Calculated properties

ordered MgSe0.5Te0.5 (I-42d) | HSE06 | cell volume per atom: 30 Å³ per atom